Computed values

crystal & space group & system & functional & remark & ε(0) & experimental value \\
\hline
monoclinic MgCdZn2Te4 & Cm, No. 8 & - & DFT (r2SCAN) & - & 9.8 & - \\
β-TeO3 & - & [0001] axis strained uniaxially by +3% & DFT (r2SCAN) & - & 13.1 & - \\
CsBiSeS & Cm & - & DFT-PBEsol & doubtful & 33.8 & - \\
hexagonal CdHOBr & P63mc, No. 186 & - & DFT (r2SCAN) & - & 8.6 & - \\
ilmenite-type NaNbO3 & - & - & DFT (r2SCAN) & - & 14.1 & NaNbO3 (Pbcm): static permittivity 600 (single crystal) \\
tetragonal NaGaSe2 & I4/mcm, No. 140 & - & DFT (r2SCAN) & - & 13.7 & - \\
wurtzite GaP & P63mc, No. 186 & (10-10) biaxial strain, ε = +1.5% & DFT-PBEsol & doubtful & 12.6 & unstrained GaP (cubic, F-43m): static permittivity 11.1 \\
orthorhombic Al4GaN5 & Immm, No. 71 & - & r²SCAN+D3(BJ)-ATM & - & 20.9 & - \\
tetragonal InGa2AlP4 & P-42m, No. 111 & - & DFT-PBEsol & - & 12.5 & - \\
pyrite-type GeN2 & Pa-3, No. 205 & under an applied pressure of 10 GPa & DFT-PBEsol & - & 14.6 & - \\
monoclinic KNa5O2S & Cm, No. 8 & - & DFT-PBEsol & doubtful & 7.5 & - \\
triclinic Mg6SO3Se2 & P1, No. 1 & (100) biaxial strain, ε = +2% & DFT-PBEsol & - & 9.2 & - \\
GaAsO3 & R3m & - & r²SCAN+D3(BJ)-ATM & - & 9.2 & - \\
rhombohedral TlScF6 & R-3, No. 148 & [0001] axis strained uniaxially by +3.6% & DFT-PBEsol & - & 8.5 & - \\
rhombohedral MgB2SiO6 & R-3, No. 148 & - & DFT-PBEsol & - & 8.3 & - \\
rhombohedral SnSiO3 & R-3, No. 148 & - & DFT-PBEsol & - & 9.9 & - \\
Ba3HfSnPbO9 & P3m1 & - & DFT-PBEsol & - & 34.0 & - \\
monoclinic LaY3Pd4O10 & Pm, No. 6 & - & DFT (r2SCAN) & - & 17.6 & - \\
Rb3BrI2 & P-3m1 & - & DFT-PBEsol & - & 5.4 & - \\
rhombohedral Al2GaAs3 & R3, No. 146 & - & DFT (r2SCAN) & - & 11.1 & - \\
triclinic CsSiS3 & P-1, No. 2 & [100] axis strained uniaxially by +0.75% & DFT (r2SCAN) & - & 7.9 & - \\
monoclinic LuAlNb2O8 & Cm, No. 8 & - & DFT-PBEsol & - & 18.3 & - \\
rhombohedral SrAlInSnO6 & R3, No. 146 & biaxially strained by +2% in the (11-20) plane, cell otherwise fixed & DFT (r2SCAN) & - & 9.8 & - \\
rhombohedral Rb2SnCl6 & R-3, No. 148 & - & DFT (r2SCAN) & - & 6.4 & - \\
zinc-blende CdS & F-43m & +2.25% shear strain between [001] and [110] & DFT-PBEsol & doubtful & 9.9 & unstrained CdS (wurtzite, P63mc): static permittivity 8.7 (298 K, clamped) \\
orthorhombic Mg3Hf2TiIr3Ga3 & Imm2, No. 44 & biaxially strained by +3.6% in the (001) plane, cell otherwise fixed & DFT (r2SCAN) & doubtful & 42.9 & - \\
orthorhombic CsCuS & Cmcm, No. 63 & +2.4% [010] uniaxial strain, lateral dimensions fixed & DFT-PBEsol & - & 8.5 & - \\
CdZn2STeSe & C2 & - & DFT (r2SCAN) & - & 10.1 & - \\
orthorhombic CdMgSSe & Pmm2, No. 25 & - & SG4 & - & 8.4 & - \\
monoclinic CaPbCdO2Cl2 & Cm, No. 8 & - & DFT (r2SCAN) & - & 13.5 & - \\
monoclinic Ca2MgSe3 & Cc, No. 9 & - & DFT-PBEsol & - & 6.8 & - \\
perovskite LaScO3 & - & [010] axis strained uniaxially by +1.2% & DFT-PBEsol & - & 32.2 & unstrained LaScO3 (Pnma): static permittivity 30 (298 K) \\